Calculated properties

* F11Mn2Tl7 in Amm2: r²SCAN+U ΔH_f -2.20 eV atom⁻¹
* PbEuZr2O6 in Imm2: r2SCAN elastic shear modulus 74 GPa, modulus of elasticity in tension 192 GPa
* BO3Sb in Pbcm: r²SCAN+rVV10 V/N 13.3 Å^3/atom
* LuNaS2 in R-3m, gap: HSE06, wavelength: 589, thickness: 500: r²SCAN with independent particles and HSE06's gap, where absorption reaches 1 per μm (remark: by direct transitions alone, 1.06 eV above the indirect gap) photon energy at α = 1 × 10⁴ cm⁻¹ 4.34 eV
* Cl9Cs3Zr2 in R-3m: r²SCAN+rVV10 V/N 29.8 Å^3/atom
* AlMoO4 in P-1: r²SCAN+U magnetic moment per atom 0.00 μB/atom
* Cs2Cu3F12Sn in R-3m: r2SCAN ΔH_f -2.42 eV atom⁻¹
* B2EuF6O in P-1: r²SCAN+rVV10 V/N 11.1 Å^3/atom
* β′-AgZn in Pm-3m: r2SCAN ΔH_f -0.03 eV atom⁻¹ [experimental value: formation enthalpy -6.27 kJ/mol (β-brass (B2), 298 K)]
* CoLiMnO4 in Imma, element: Li: r²SCAN+U calculated band gap after complete Li removal 1.61 eV
* AuGaLa in I4_1md: r2SCAN ΔH_f -0.83 eV atom⁻¹
* F5LiNa4 in R-3m: PBE magnetic moment per atom 0.00 μB/atom